DFT results

crystal	symmetry	case	method	remark	isotropic ¹¹B hyperfine coupling constant [MHz]	axial part b of the boron-11 hyperfine tensor (where A∥ = a + 2b) [MHz]
cubic BN	F-43m	Cr-on-B substitution, charge 0, spin 3/2, about C2v symmetry, nucleus: B with 4 N at 1.53 to 1.58 Å, 2.66 Å from the atom with the most spin, mean of 4 alike	r2SCAN on HSE06 geometries	in a test radical the isotropic part was over 25% off the all-electron value	6.97	1.25